## Cd6S4Se3Zn (R3m), neutral selenium vacancy (VSe) (site 3 of 3), pure-element reservoirs, 42-atom supercell
vdW-DF3-opt2 results
remark: doubtful: it includes the strain energy of another functional's geometry
E_form: 2.2 eV

## HfMgRh4Zn2 (P4/mmm), neutral magnesium vacancy (VMg), pure-element reservoirs, 32-atom supercell
vdW-DF3-opt1 results
E_form: 3.2 eV

## Mg2S3Se3Zn4 (Cm), neutral selenium vacancy (VSe) (next to 1 Mg and 3 Zn), pure-element reservoirs, 48-atom supercell
r2SCAN+D4 results
remark: doubtful: it includes the strain energy of another functional's geometry
E_form: 4.1 eV

## PtRu3Si4Y2 (P-4m2), neutral ruthenium vacancy (VRu) (site 1 of 3), pure-element reservoirs, 30-atom supercell
DFT-PBEsol results
E_form: 2.3 eV

## IrRh6Sc (Fm-3m), neutral iridium antisite on the rhodium site (IrRh), pure-element reservoirs, 32-atom supercell
DFT-PBEsol results
E_form: 0.0 eV

## As2AuTi6 (P31m), neutral titanium vacancy (VTi) (11-fold site), pure-element reservoirs, 27-atom supercell
DFT-HSE06 results
remark: doubtful: it includes the strain energy of another functional's geometry
E_form: 1.9 eV

## CuLaMgZn (F-43m), neutral zinc antisite on the magnesium site (ZnMg), pure-element reservoirs, 32-atom supercell
rMS-RPBEl results
remark: doubtful: it includes the strain energy of another functional's geometry
E_form: 0.3 eV

## CSi9 (I-4), neutral silicon vacancy (VSi) (site 1 of 3), 30-site supercell, μ_Si at the Si-rich limit
DFT (LDA) results
remark: doubtful: it includes the strain energy of another functional's geometry
E_form: 3.3 eV

## La6NS2Se3 (C2/m), neutral native sulfur interstitial (S_i), pure-element reservoirs, 36-atom supercell
SCAN+rVV10 results
remark: doubtful: it includes the strain energy of another functional's geometry
E_form: -2.9 eV

## Al3GaIn4N8 (Cm), neutral aluminum vacancy (VAl) (site 2 of 3), pure-element reservoirs, 32-atom supercell
DFT-HSE06 results
remark: doubtful: it includes the strain energy of another functional's geometry
E_form: 9.0 eV

## Hf2N5Zr3 (I4/mmm), neutral zirconium vacancy (VZr) (site 1 of 2), pure-element reservoirs, 50-atom supercell
DFT-r2SCAN results
E_form: 2.1 eV

## Ca3YPt4 (I4/mmm), neutral Ca-on-Y antisite, 32-atom cell, from the pure elements
DFT-r2SCAN results
remark: doubtful
E_form: 0.9 eV

## Sr2Rh3PtGa4 (P-4m2), neutral Ga vacancy (site 2 of 3), 30-atom cell, from the pure elements
PET-OMat-S (machine-learned potential) results
E_form: 2.0 eV

## GeSb4Zn3 (I-42m), neutral carbon interstitial (C_i), pure-element reservoirs, 32-atom supercell
DFT-HSE06 results
remark: doubtful: it includes the strain energy of another functional's geometry
E_form: 2.6 eV

## Ga5InSe3Te3, neutral selenium antisite on the tellurium site (SeTe) (site 1 of 3) in a sheet, pure-element reservoirs, 36-atom supercell
DFT-PBEsol results
E_form: -0.5 eV

## Ge3SeSn2Te4 (Cm), neutral germanium antisite on the tellurium site (GeTe) (site 4 of 4), pure-element reservoirs, 30-atom supercell
rVV10 results
remark: doubtful
E_form: 1.6 eV